Simulation summary

cubic strontium tin oxide / PBEsol / polycrystalline longitudinal elastic wave velocity v_l 6.706 km/s / aggregate shear-wave velocity V_S 3.869 km/s / θ_D from elastic constants 538.6 K
Ti6W3Co2Ni (Cmmm) / PBEsol / polycrystalline longitudinal elastic wave velocity v_l 5.332 km/s / aggregate shear-wave velocity V_S 2.574 km/s / θ_D from elastic constants 355.6 K
Zr₂Hf₄SeS (No. 38) / PBEsol / polycrystalline longitudinal elastic wave velocity v_l 4.420 km/s / aggregate shear-wave velocity V_S 2.361 km/s / θ_D from elastic constants 294.0 K
CsVSe₂ (No. 15) / PBEsol / polycrystalline longitudinal elastic wave velocity v_l 2.531 km/s / aggregate shear-wave velocity V_S 1.342 km/s / θ_D from elastic constants 141.0 K
H₄NF-III / HSE06 / polycrystalline longitudinal elastic wave velocity v_l 6.548 km/s / aggregate shear-wave velocity V_S 3.392 km/s / θ_D from elastic constants 626.2 K
Ni₅Pt₃Si₄ (No. 121) / PBEsol / polycrystalline longitudinal elastic wave velocity v_l 5.095 km/s / aggregate shear-wave velocity V_S 2.190 km/s / θ_D from elastic constants 310.7 K
BaSrAl₄S₈ (No. 21) / PBEsol / polycrystalline longitudinal elastic wave velocity v_l 4.801 km/s / aggregate shear-wave velocity V_S 2.732 km/s / θ_D from elastic constants 313.7 K
In8Ga4Sb9P3 (Fmm2) / PET-OMAD-S (machine-learned potential) / polycrystalline longitudinal elastic wave velocity v_l 3.778 km/s / aggregate shear-wave velocity V_S 2.018 km/s / θ_D from elastic constants 216.0 K
Sr₄O₃ (No. 215) / PBEsol / polycrystalline longitudinal elastic wave velocity v_l 4.135 km/s / aggregate shear-wave velocity V_S 1.956 km/s / θ_D from elastic constants 221.6 K
Fe₄Pd₃Ni (No. 12) / PBEsol / polycrystalline longitudinal elastic wave velocity v_l 5.336 km/s / aggregate shear-wave velocity V_S 2.516 km/s / θ_D from elastic constants 361.5 K